P substituting for Al at the (101)[010] symmetric tilt grain boundary in θ-CuAl2, areal solute density 1.08 atoms/nm² / r2SCAN (remark: not checked against measurements; a lower structure of the clean boundary exists) / lowest segregation energy relative to the same kind of site in bulk CuAl2 (negative if bound) -0.25 eV